First-principles data

Calculations on N on O's site in amorphous InGaZnO4 of low density (4.75 g/cm³) with HSE06 (relaxed in HSE06) (remark: a learned potential made the glass; not checked against measurements, and a related check on crystals missed) yield a standard deviation over sites of the Fermi level at which charge states +1 and -1 have equal formation energy of 0.19 eV, a standard deviation over sites of the Fermi level at which charge states +1 and 0 have equal formation energy of 0.44 eV, a standard deviation over sites of the Fermi level at which charge states 0 and -1 have equal formation energy of 0.27 eV, a standard deviation over sites of the (+1/-1) transition level above the valence band maximum of 0.26 eV, a standard deviation over sites of the (+1/0) transition level above the valence band maximum of 0.45 eV and a standard deviation over sites of the (0/-1) transition level above the valence band maximum of 0.34 eV.